Simulation summary

According to DFT-PBEsol, hcp hafnium [P6₃/mmc] (remark: without LO-TO splitting) has an ω_max(Γ) of 105 cm⁻¹.
At the MACE-MPA-0 (machine-learned potential) level, ZrAu₈ [I4/mmm] (remark: without LO-TO splitting) shows an ω_max(Γ) of 152 cm⁻¹.
According to PET-OMat-S (machine-learned potential), Ce2MoO6 [I-42m] (remark: without LO-TO splitting) has an ω_max(Γ) of 768 cm⁻¹.
According to PET-MAD-S 1.6 (machine-learned potential), MgHf2B6 [P6/mmm] (remark: without LO-TO splitting) has an ω_max(Γ) of 679 cm⁻¹.
According to MACE-MPA-0 (machine-learned potential), NiCuAl [Imma] (remark: without LO-TO splitting) has an ω_max(Γ) of 532 cm⁻¹.
According to DFT-PBEsol, Pd2SbTe3 [P-3m1] (remark: without LO-TO splitting) has an ω_max(Γ) of 192 cm⁻¹.
At the DFT-r2SCAN level, KLiTlSb [R3m] (remark: without LO-TO splitting) shows an ω_max(Γ) of 354 cm⁻¹.
At the rigid-ion Morse (force field) level, Ca₃Sc₂O₆ [I4/mmm] (remark: without LO-TO splitting) shows an ω_max(Γ) of 844 cm⁻¹.
At the SevenNet-l3i5 (machine-learned potential) level, TaZrSe2 [P63/mmc] (remark: without LO-TO splitting) shows an ω_max(Γ) of 274 cm⁻¹.
According to DFT-PBEsol, SrCuSF [P4/nmm] (remark: without LO-TO splitting) has an ω_max(Γ) of 327 cm⁻¹.
According to DFT-PBEsol, TaWIrNi₅ [Amm2] (remark: without LO-TO splitting) has an ω_max(Γ) of 273 cm⁻¹.
At the SevenNet-0 (machine-learned potential) level, Cu₃Mg [Pm-3m] (remark: without LO-TO splitting) shows an ω_max(Γ) of 307 cm⁻¹.